First-principles data

ordered CsGe0.5Si0.5 (P-42m)
functional: r2SCAN
magnetic moment: 0.0 μB per atom

calcium zinc iron oxide (CaZn7Fe2O10) (Cm)
functional: r2SCAN
magnetic moment: 0.0 μB per atom

intermetallic Sr3Bi2 (R-3c)
functional: r²SCAN+rVV10
magnetic moment: 0.0 μB per atom

Ti2NCl2 MXene
functional: PBE
magnetic moment: 0.0 μB per atom

titanium iron rhodium boride (Ti2FeRh5B2) (P4/mbm)
functional: r2SCAN
magnetic moment: 0.4 μB per atom
experiment: saturation moment per atom = 0.23 μB (5 K, at 7 T)

lithium magnesium manganese nitride (Li3MgMn2N3) (Imm2)
functional: r²SCAN+rVV10
magnetic moment: 0.0 μB per atom

aluminum tin telluride (Al2SnTe4) (C2/c)
functional: r²SCAN+rVV10
magnetic moment: 0.0 μB per atom

lithium titanium vanadium oxide (Li2TiV2O5) (C2/m)
functional: r2SCAN
magnetic moment: 0.0 μB per atom

lanthanum manganese hydride (La2MnH7) (R-3m)
functional: r2SCAN
magnetic moment: 0.0 μB per atom

FrFeSe2 (C2/c)
functional: r²SCAN+rVV10
magnetic moment: 0.0 μB per atom

BaAg2GeS4 (I-42m)
functional: r²SCAN+rVV10
magnetic moment: 0.0 μB per atom

strontium thulium oxide (Sr3Tm2O6) (R3)
functional: r2SCAN
remark: 4f moments left out
magnetic moment: 0.0 μB per atom

Na2TeO4 (P2/c)
functional: PBE
magnetic moment: 0.0 μB per atom

cesium cobalt iron telluride (CsCoFeTe3) (Ama2)
functional: r²SCAN+rVV10
magnetic moment: 0.0 μB per atom

cobalt titanium vanadium sulfide (CoTiVS4) (P-1)
functional: r2SCAN
magnetic moment: 0.0 μB per atom

indium nitride (InN3) (R-3m)
functional: r2SCAN
magnetic moment: 0.0 μB per atom